Simulation summary

- Sr3Ga2SnSi in Imm2: PBEsol (remark: without LO-TO splitting) top optical phonon 274 cm-1
- NbRh in Pm-3m, at the lattice parameters of MnRh: MACE-MPA-0 (machine-learned potential) (remark: without LO-TO splitting) top optical phonon 181 cm-1
- MgAg2SnS4 in P-42m: PBEsol (remark: without LO-TO splitting) top optical phonon 339 cm-1
- GaAl3SbAs3 in R3m: LDA (remark: without LO-TO splitting) top optical phonon 369 cm-1
- YNiP2 in I-4m2: PBEsol (remark: without LO-TO splitting) top optical phonon 390 cm-1
- Pb7S2SeTe4 in R3m: PET-MAD-S 1.6 (machine-learned potential) (remark: without LO-TO splitting) top optical phonon 212 cm-1
- La4Pd2Zn2BC in I4/mmm, uniaxially strained by +2.4% along [100], zero transverse strain: PET-MAD-S 1.6 (machine-learned potential) (remark: without LO-TO splitting) top optical phonon 753 cm-1
- VGeO4 in I-4, [001] axis strained uniaxially by -3%: HISS (remark: without LO-TO splitting) top optical phonon 1024 cm-1
- TiNb2Au9 in P-3m1: PBEsol (remark: without LO-TO splitting) top optical phonon 169 cm-1
- Ga2PbBr6 in R3, (0001) in-plane biaxial strain of -4.5%, no out-of-plane cell relaxation: r2SCAN+D3(BJ) (remark: without LO-TO splitting) top optical phonon 316 cm-1
- Nb3W in Pm-3n, [001]–[110] shear strain: +3.38%: PBEsol (remark: without LO-TO splitting) top optical phonon 259 cm-1
- ZnCdSSe in Pmc21: PBEsol (remark: without LO-TO splitting) top optical phonon 309 cm-1